DFT results

Within r2SCAN molecular dynamics, the recoil ejection of SiF from the surface of α-cristobalite SiO2(101) with 4.9 single silanols per nm² after addition of 0.6 HF per nm² (COM kick to SiF along the outward normal, E_recoil = 27.94 eV, 3 Si-O bonds to slab, group's Si at depth 3.13 Å from topmost atom, A_cell = 1.63 nm², T = 0 K, one run) is found to have a normal kinetic energy of SiF at 52.11 fs of 4.66 eV, a normal kinetic energy of SiF at 64.11 fs of 3.46 eV, a normal kinetic energy of SiF at 79.04 fs of 2.68 eV, a normal kinetic energy of SiF at 93.93 fs of 2.20 eV and a normal kinetic energy of SiF at 111.93 fs of 1.91 eV.